RPA@PBEsol gives TiPdCuGa (#216) (remark: doubtful: it includes the strain energy of another functional's geometry) an E_f of -0.52 eV per atom.

GGA-PBEsol gives SrIn5Pd2 (#71) an E_f of -0.49 eV per atom.

MACE-MPA-0 (machine-learned potential) predicts that Zr2NiSn (#11) has an E_f of -0.45 eV per atom.

r2SCAN meta-GGA gives ordered PtS0.75Se1.25 (#156) (remark: doubtful: it includes the strain energy of another functional's geometry) an E_f of -0.44 eV per atom.

PBEsol+D3 predicts that Cs4AuHCl2 (#10) has an E_f of -1.09 eV per atom.

r2SCAN+D3(BJ)-ATM predicts that MgPd2Ag (#225) has an E_f of -0.44 eV per atom.

GGA-PBEsol gives Ni2PdGe (#123) an E_f of -0.32 eV per atom.

r2SCAN+D3(BJ)+SOC predicts that K5CuSbAs (#160) has an E_f of -0.48 eV per atom.